{"formula": "low-density amorphous InGaZnO4 (4.75 g/cm³)", "case": "In atom (neighbours O at 2.05, 2.09, 2.10 and 2.16 Å; H at 2.25 Å; nearest metal Ga at 3.23 Å; 2.25 Å from the defect) at an O vacancy holding one H (charge 0; as H on metal; the missing O was bonded to 2 In and 1 Ga; nearest metals Ga at 1.6 Å, In at 2.3 Å, In at 3.2 Å, Ga at 3.3 Å and In at 3.6 Å)", "xc": "LAK on r²SCAN geometries", "remark": "a learned potential made the glass; this form is never the stable one in HSE06", "s-orbital spin population in the atom's PAW sphere [electrons]": 0.010, "p contribution to the atom's net spin in its projector augmented-wave (PAW) sphere [electrons]": 0.006, "local d spin magnetization in the PAW sphere [electrons]": 0.001}